Computed values

| Compound | Case | Functional | Remark | Energy change on adsorption of the intact molecule (negative if bound) [eV] |
|---|---|---|---|---|
| OH-terminated amorphous SiO2 (4.1 OH nm⁻²) | tetrakis(tert-butoxo)hafnium adsorbed on a full inhibitor layer of (dimethylamino)trimethylsilane (bound by SiMe3(NMe2) + H* → SiC3H9* + C2H7N; 2.8 per nm²), 1.45 nm² periodic slab model | r²SCAN+rVV10 | not checked against measurements; one patch of a glass that a learned potential made; the slab has a lower form | -0.82 |